Simulation summary

Calculations on (Ti_Mg)_2(Li_Mg)_4 in rock-salt MgO, 16-f.u. cell (lowest arrangement found, stress-free, space group C2/m, pseudocubic axes a ≤ b ≤ c) with PBEsol on r2SCAN+rVV10 geometries (remark: not checked against measurements) yield an avg. Ti Born effective charge (BEC, aa component) of 4.37 e, a ⟨Z*_bb⟩ of Ti of 4.37 e, a mean Ti Born charge Z* parallel to the c axis of 4.50 e, an avg. Mg Born effective charge (BEC, aa component) of 2.04 e, a ⟨Z*_bb⟩ of Mg of 2.04 e and a mean Mg Born charge Z* parallel to the c axis of 1.97 e.